Calculated properties

We ran ωB97X-D3(BJ) on the transition state of the gas-phase protolysis BBr3 + CH3CH(CH3)OH → BBr2OCH(CH3)2 + HBr (singlet path) and found that its length of the breaking B–Br bond is 2.60 Å, its B-Br Mayer bond order (breaking bond) is 0.47, its length of the breaking H–O bond is 1.17 Å, its H-O Mayer bond order (breaking bond) is 0.44, its d(B–O) of the forming bond is 1.45 Å and its B–O Mayer bond order (forming bond) is 1.00.